{"compound": "RbBiF4", "space_group": "R-3m", "system": "on the lattice of KBiF4", "method": "SevenNet-l3i5 (machine-learned potential)", "remark": "without LO-TO splitting", "ω_max(Γ) [cm-1]": 444}
{"compound": "PbGeCl2I2", "space_group": "R-3m, rhombohedral", "method": "LDA", "formation energy from the elements [eV/atom]": -1.1}
{"compound": "FeSi", "space_group": "P6_3/mmc, hexagonal", "system": "relaxed from the NiAs structure type", "method": "TPSS", "remark": "doubtful", "largest atomic spin magnetic moment [Bohr magnetons]": 1.090}
{"compound": "CsTe2Se6", "space_group": "R-3m, rhombohedral", "method": "LDA", "atomic volume [Å³ per atom]": 34}
{"compound": "spinel CdAl2O4", "space_group": "Fd-3m", "system": "-0.8% uniaxial strain along [001]", "method": "PBEsol", "remark": "doubtful", "orientationally averaged effective hole mass (harmonic average) [m_e]": 0.721}
{"compound": "MgAgN", "space_group": "Pnma", "system": "-1.6% uniaxial strain along [100]", "method": "PBEsol", "d_max from Mg to its first coordination shell [angstrom]": 2.245, "average lateral strain [%]": 0.667}
{"compound": "rhombohedral perovskite BiAlO3", "system": "-1% (0001) biaxial strain", "method": "MACE-MPA-0 (machine-learned potential)", "atomic volume [Å³ per atom]": 11}
{"compound": "InB3P4", "space_group": "Amm2, orthorhombic", "method": "r²SCAN", "remark": "doubtful: it includes the strain energy of another functional's geometry", "formation energy from the elements [eV/atom]": 0.4}